DFT results

1. AlSb (space group F-43m) doped with Ge to 1.1×10²¹ cm⁻³ (6.25% substitution of Al), neutral dopants in a periodic supercell, lattice constants fixed at the undoped r2SCAN+rVV10 values, without SOC: r²SCAN (remark: not checked against measurements) net magnetisation per impurity atom 0.49 μB, magnetisation projected onto the Ge atom 0.06 μB, local magnetic moment on the neighbors of Ge 0.18 μB
2. diamond-cubic germanium (Fd-3m), complex formed by substitutional aluminum and substitutional sulfur, most stable geometry for each charge state: DD-r2SCAN defect relaxation volume for q = 0 5.0 Å³, dE_f/dε for biaxial strain in the (001) plane, tension positive, q = 0 -30 meV/%, strain derivative of the defect formation energy for uniaxial stress along [110] (tensile strain positive), charge state 0, minimum over defect orientations -37 meV/%, dE_f/dε for uniaxial stress ∥ [110] (ε > 0 in tension, q = 0, max. over orientations) 7 meV/%
3. wurtzite GaN (P63mc), P on N's site next to interstitial Ga, net spin 0 μB at charge +3 and 1 μB at charge +2, in a metastable form at charge +3: HISS (remark: one charge is never the lowest (negative U); such values missed their lab check) emission bandwidth at 0 K for electron capture by a center of charge +3 0.33 eV, free-to-bound emission linewidth at 0 K (hole capture in charge state +2) 0.37 eV
4. Si0.5Ge0.5(100)-(2×1), with one H on each dimer atom, recoil ejection of H from the surface, kick 25° from the outward normal at a random open azimuth to the H atom, which has 1 H-Ge bond to the surface and is outermost, 1.22 nm² cell at 0 K: RPBE on r2SCAN geometries (remark: not checked against measurements) frozen-geometry removal energy E_rem of neutral H 2.96 eV
5. bare 4H-SiC(11-20), N atom (bonded to 2 C and Si, and to Si of the surface) of intact adsorbed SiMe3(NMe2), coverage 0.93 per nm²: PBEsol ΔSCF on r2SCAN+rVV10 geometries (remark: its lab check passed, but had no case like this; at best metastable, as a reacted form is lower) N 1s binding energy (referenced to the vacuum level of the adsorbate-free surface, calibrated to one measured line) 405.54 eV
6. hydroxylated m-HfO2(001) at a bridging OH coverage of 7.6 nm⁻², O atom (bonded to H and O, and to Hf of the surface) of intact adsorbed H2O2, θ = 0.95 nm⁻²: HSE06 ΔSCF on r2SCAN+rVV10 geometries (remark: its lab check passed, but had no case like this; less sure, as electrons probably drifted into a level that the hole pulls down) O 1s binding energy (referenced to the vacuum level of the adsorbate-free surface, calibrated to one measured line) 540.10 eV, oxygen 1s core-electron binding energy shift (ΔCEBE) from the same level in the substrate 4.79 eV
7. bare (-111) surface of monoclinic ZrO2, F atom (in C2F3O2; bonded to C; one of 3 alike) of reacted CF3COOH (split into C2F3O2 (on Zr) and H (on O)), θ = 0.75 nm⁻²: r2SCAN ΔSCF on r2SCAN+rVV10 geometries (remark: its lab check passed, but had no case like this; other products may be lower) F 1s binding energy (referenced to the vacuum level of the adsorbate-free surface, calibrated to one measured line) 693.02 eV
8. the reaction CHCHCCHCH* + O* → CHCHCCHC* + OH* on Rh(100): harmonic transition-state theory on r2SCAN+rVV10//rev-vdW-DF2 (remark: the same calculation in rev-vdW-DF2 missed its lab check on barriers) lg(kf/s⁻¹) at 200 °C, site-normalised, unit coverages 4.6, lg(kf/s⁻¹) at 300 °C, site-normalised, unit coverages 6.0, lg(kf/s⁻¹) at 400 °C, site-normalised, unit coverages 6.9, log10(k_rev/s⁻¹) at 300 °C, per site at unit coverages 8.8
9. clean (0001) surface of hexagonal La2O3, C atom (bonded to H and 2 C; one of 3 alike) of intact adsorbed aniline, θ = 0.83 nm⁻²: HSE06 ΔSCF on r2SCAN+rVV10 geometries (remark: its lab check passed, but had no case like this; a little less sure, as it converged slowly) C 1s binding energy (referenced to the vacuum level of the adsorbate-free surface, calibrated to one measured line) 289.57 eV
10. reaction Ir(EtCp)(CO)2* → Ir(CO)2* + (EtCp)* on Ir(111) precovered with 5.6 CO per nm², surface cell area 1.61 nm²: harmonic transition-state theory on rev-vdW-DF2 (remark: this method missed its lab check on clean surfaces' barriers; any barrier to entering the layer is left out; may be too fast, as any rise to the separated fragments isn't counted) log10 of the reactive sticking coefficient at 300 °C, neglecting site blocking by the layer 0.0
11. a-HfO2/a-In3GaZn2O8 stack, Hf atom (bonded to 5 O at 2.01 to 2.13 Å; 2.3 Å from the defect's centre; 1.0 Å into the amorphous HfO2 from the interface) at an O vacancy (charge 0; 0.4 Å into the amorphous HfO2 from the interface) in a stack: r2SCAN ΔSCF on HSE06 geometries (remark: atoms' shifts narrowly missed their lab check; one small model of the interface; the frozen core made Hf's shifts 21% too large in test molecules) Hf 4f core-level shift (CLS) referenced to the same atom in the defect-free cell -0.16 eV
12. W2N (I41/amd), free-standing 0.38 nm thick (101) film, 6 atomic layers, both faces W-terminated and cut 0.94 Å above the next N/W layer, 300 K, current along [010]: r²SCAN (remark: not checked against measurements) G_ball/W 3.20 G₀/nm, Sharvin conductance per unit area 0.658 ×10¹⁵ S/m², ballistic conductance per unit area relative to bulk 0.749, CRTA conductivity divided by the bulk value at identical τ 0.334
13. a Si vacancy with 3 N in place of 3 C beside it near the interface of SiO2 on the polar faces of 4H-SiC, 3.2 Å into the 4H-SiC from interface 1, the Si face, (0001), of 4H-SiC against SiO2: HSE (remark: one site in one model; shallow levels aren't counted) stable charge state q at EF = EV (4H-SiC) 0.00 e, thermodynamically stable charge state with the Fermi level at the 4H-SiC CBM -1 e
14. wurtzite AlN (P63mc), Si on Al's site next to Ti on Al's site, charge 0, spin 1, about C1 symmetry, nucleus: Al with 4 N at 1.85 to 1.91 Å, 2.95 Å from the atom with the most spin: HSE ²⁷Al quadrupolar coupling constant 1.49 MHz, asymmetry parameter η 0.71, Voronoi spin population of the atom 0.016 electrons, s contribution to the site's PAW-sphere spin magnetisation 0.002 electrons, d-orbital spin population in the atom's PAW sphere 0.004 electrons
15. trigonal tantalum hemicarbide (P-3m1), interstitial oxygen, p(H2O) = p(H2) = 1 bar, assuming no compound formation: r2SCAN+rVV10 on rescaled r2SCAN geometries (remark: not checked against measurements) log10 of the equilibrium concentration of dissolved O in atoms per host atom at 400 °C -2.0, log10 of the equilibrium concentration of dissolved O in atoms per host atom at 800 °C -2.0
16. cubic aluminum (Fm-3m), copper impurity atom on the (111) facet, unreconstructed vicinal (332) surface, close-packed B-type steps (triangular microfacet), terrace width 13.1 Å, Cu adatom in an fcc hollow site on the terrace, one per 8.5 Å of step length: GGA-PBEsol perpendicular distance d⊥ above the bulk-terminated terrace 1.65 Å, shortest copper-aluminum distance 2.38 Å
17. an extra Ru atom in hydrogenated amorphous silicon carbonitride (SiCN:H) with 21% H, charge +3, mean over cells' lowest sites: r²SCAN (remark: the glass is a bond-switching model; charge or spin leaves the guest in some cells; the guest binds to a flaw of the glass in some cells) electrons lost by Ru according to Bader charge analysis 0.20 e, spin moment of the whole cell (N↑ − N↓) 2 μB
18. O(2×1)/Mo(110) with threefold-hollow adsorption at θ_O = 0.5, C atom (in C2H6In; bonded to 3 H and In; one of 2 alike) of the adsorbed product of the step InMe3 → InMe2* + Me*, θ = 0.89 nm⁻²: r2SCAN on r2SCAN+rVV10 geometries (remark: the product may have lower forms) C Bader charge (ground state) -0.40 e, Bader charge of C with the core hole (hole charge included) -1.23 e, screening electrons gained by the adsorbate with the core hole (Bader count, which overstates charge transfer) 0.35
19. orthorhombic titanium disilicide (Cmcm), cobalt diffusion via vacancies, on the Si site, paired with a V_Si, axes a < c < b, rich limits from the pure elements or spontaneous vacancy formation, competing phases ignored: PBEsol on r2SCAN geometries (remark: the same calculation in r2SCAN missed its lab check; diffusion in real samples may be far faster) activation energy of diffusion with equilibrium vacancies, Ti-rich 1.57 eV, activation energy of diffusion with equilibrium vacancies, Si-rich 2.58 eV
20. pristine α-Al2O3(0001), ordered monolayer of the phosphonic acid C11H26NO3P (R-PO(OH)2 → RPO3H* + H*, R = 11-aminoundecyl, H* on a surface anion): BEEF-vdW on rev-vdW-DF2 geometries (remark: not checked against measurements; a small difference, which magnifies errors; at one density or more, protons moved, so the layer isn't quite the equation's product; at one density or more, includes a rearrangement of the surface) reaction energy per additional molecule as coverage goes from 2.56 to 3.41 nm⁻² (negative if favourable) -2.1 eV, reaction energy per additional molecule as coverage goes from 3.41 to 5.11 nm⁻² (negative if favourable) -2.1 eV
21. protonolysis channel of the gas-phase GaF3 + CH3C(O)OH reaction leading to Ga(CH3C(O)O)F2 + HF: PBE0-D3(BJ)//ωB97X-D3(BJ) (remark: the same calculation in ωB97M-V missed its lab check on activation energies; the saddle lies below the separated products) enthalpic barrier at 298 K from infinitely separated reactants along the singlet reaction path -68.9 kJ mol⁻¹
22. monoclinic Al7 B1 N8 (Cm), substitutional cadmium on the aluminum site, ordered alloy, Wyckoff position 4b coordinated by 4 N atoms at 1.90 Å on average, in the growth limit that minimizes the defect formation energy, with Cd and Al chemical potentials of 0 and -2.23 eV referenced to the pure elements: r2SCAN with HSE06 band edges (remark: the host itself is unstable; the chemical potentials are unsure; an unsure finite-size correction; not checked against measurements) defect formation energy at the valence band maximum (q = +3) 1.68 eV
23. amorphous Ga-Zn oxide (Ga:Zn = 1:2), O atom (bonded to 1 Ga and 3 Zn at 1.84 to 2.14 Å), defect-free, quenched sample 4: r2SCAN with semicore states (remark: such values missed their lab check; a learned potential made the glass) ¹⁷O NMR quadrupolar coupling parameter C_Q -1.56 MHz
24. cubic ordered Mg0.125Zn0.875Se (F-43m), substitutional niobium on the magnesium site, chemically ordered alloy: r²SCAN Nb–Se nearest-neighbour bond length for charge +3 2.41 Å, Nb dopant offset from the lattice site at q = +3 0.03 Å, Nb–Se nearest-neighbour bond length for charge +2 2.48 Å, Nb dopant offset from the lattice site at q = +2 0.03 Å, Nb–Se nearest-neighbour bond length for charge +1 2.54 Å, Nb dopant offset from the lattice site at q = +1 0.02 Å